VMo [#221], SL with (m, n) = (1, 1) / revTPSS / volume 14.2 Å³ per atom
Sr2TeBr2 [R-3m], +2.25% uniaxial strain along [0001] / rVV10 / volume 37.4 Å³ per atom
FeCo3Mn4 [Im-3m] / PET-OMat-S (machine-learned potential) / volume 11.4 Å³ per atom
InGaAlVAs₄ [#6], uniaxial [100] strain of +1.6% / r²SCAN / volume 24.5 Å³ per atom